Task: estimate the r2SCAN result for La₁₆Ir₁₆Si₈S (space group No. 1) (non-spin-polarized).
Answer: density 10.37 g/cm³, cohesive energy 6.23 eV/atom and states at Fermi level 0.521 per eV per atom

In the lab, AlF3 (R-3c) shows a density of 3.197 g/cm³ (293 K) and a cohesive energy of 510 kcal/mol, or 5.53 eV per atom (298 K).
Task: estimate the r2SCAN result for AlF₃ (aluminium fluoride) (space group No. 12).
Answer: density 2.95 g/cm³, energy above competing phases 119 meV/atom and cohesive energy 5.31 eV/atom

Q: What does r2SCAN give for ScIn2Sn (space group P4/mmm)?
A: The density is 7.02 g/cm³, the energy above competing phases is 38 meV/atom, the cohesive energy is 3.37 eV/atom and the states at Fermi level is 0.45 per eV per atom.

Q: What does r2SCAN give for SrMgPt (space group Pnma)?
A: The density is 7.07 g/cm³, the energy above competing phases is -35 meV/atom, the cohesive energy is 3.86 eV/atom and the states at Fermi level is 0.31 per eV per atom.

Q: What does r2SCAN give for Ca2Ni6As5 (space group I4/mmm)?
A: The density is 6.62 g/cm³, the energy above competing phases is 30 meV/atom, the cohesive energy is 4.17 eV/atom and the states at Fermi level is 0.61 per eV per atom.

Task: estimate the r2SCAN result for MgPd2In3 (space group Fd-3m).
Answer: density 8.35 g/cm³, energy above competing phases 76 meV/atom, cohesive energy 3.30 eV/atom and states at Fermi level 0.26 per eV per atom

Q: What does r2SCAN give for MnNi6Zn (space group P4/mmm)?
A: The density is 8.87 g/cm³, the energy above competing phases is 14 meV/atom, the cohesive energy is 4.23 eV/atom and the states at Fermi level is 0.58 per eV per atom.

Q: What does r2SCAN give for La₂₇Ir₁₇Au (space group No. 1)?
A: The density is 9.89 g/cm³, the energy above competing phases is 17 meV/atom, the cohesive energy is 5.86 eV/atom and the states at Fermi level is 0.76 per eV per atom.

Task: estimate the r2SCAN result for Pd₅Au₇ (space group No. 12).
Answer: density 16.11 g/cm³, energy above competing phases 31 meV/atom, cohesive energy 3.78 eV/atom and states at Fermi level 0.36 per eV per atom

Q: What does r2SCAN+rVV10 give for TiSiO₄ (titanium orthosilicate) (space group No. 216)?
A: The density is 1.90 g/cm³, the energy above competing phases is 134 meV/atom and the cohesive energy is 6.60 eV/atom.

Task: estimate the r2SCAN result for LiGe₂N₃ (space group No. 36).
Answer: density 4.86 g/cm³, energy above competing phases -133 meV/atom and cohesive energy 4.40 eV/atom

Q: What does r2SCANh give for Ca₇Ag₁₆CuSe₁₆ (space group No. 8)?
A: The density is 5.99 g/cm³ and the energy above competing phases is 31 meV/atom.

Experimentally, MoC (Fm-3m) has a density of 9.15 g/cm³ (fcc).
Task: estimate the r2SCAN result for cubic molybdenum monocarbide (space group No. 225).
Answer: density 8.65 g/cm³, energy above competing phases 318 meV/atom, cohesive energy 6.46 eV/atom and states at Fermi level 0.58 per eV per atom

Task: estimate the r2SCAN result for PtPb2 (space group I4/mcm).
Answer: density 14.14 g/cm³, energy above competing phases 59 meV/atom, cohesive energy 3.93 eV/atom and states at Fermi level 0.47 per eV per atom

Q: What does r2SCAN give for Sr₂Bi₂O₂S₃ (space group No. 12)?
A: The density is 5.82 g/cm³ and the cohesive energy is 4.24 eV/atom.

Task: estimate the r2SCAN result for Hf₄ZrC₅ (space group No. 87).
Answer: density 11.40 g/cm³, energy above competing phases 3 meV/atom, cohesive energy 7.99 eV/atom and states at Fermi level 0.12 per eV per atom

Task: estimate the r2SCAN result for Mg₆Ir (space group No. 63).
Answer: density 3.97 g/cm³, energy above competing phases 42 meV/atom, cohesive energy 2.68 eV/atom and states at Fermi level 0.44 per eV per atom

Task: estimate the r2SCAN result for Zr₃₀Nb₆C₃₅Br (space group No. 8) (non-spin-polarized).
Answer: density 6.77 g/cm³, cohesive energy 7.55 eV/atom and states at Fermi level 0.186 per eV per atom

Task: estimate the r2SCAN+rVV10 result for Ag₁₂Zn₁₂In₁₁RuSe₃₆ (space group No. 8).
Answer: density 5.68 g/cm³, energy above competing phases 54 meV/atom, cohesive energy 3.21 eV/atom and states at Fermi level 0.00 per eV per atom

Q: What does r2SCAN give for Zr₄SiN₂ (space group No. 63)?
A: The density is 6.50 g/cm³, the energy above competing phases is 67 meV/atom, the cohesive energy is 6.71 eV/atom and the states at Fermi level is 0.42 per eV per atom.

Task: estimate the r2SCAN result for ScSnTe₃ (space group No. 11).
Answer: density 5.52 g/cm³, energy above competing phases 44 meV/atom, cohesive energy 3.61 eV/atom and states at Fermi level 0.36 per eV per atom

Q: What does r2SCAN give for ZnAlSbTe (space group No. 160)?
A: The density is 4.88 g/cm³, the energy above competing phases is 9 meV/atom and the cohesive energy is 2.88 eV/atom.

Q: What does r2SCAN give for LiYNi₂Ge₂ (space group No. 26)?
A: The density is 6.33 g/cm³, the energy above competing phases is 41 meV/atom, the cohesive energy is 4.39 eV/atom and the states at Fermi level is 0.52 per eV per atom.

Q: What does r2SCAN give for TiMoSi (space group No. 62)?
A: The density is 6.29 g/cm³, the energy above competing phases is -8 meV/atom, the cohesive energy is 5.65 eV/atom and the states at Fermi level is 0.46 per eV per atom.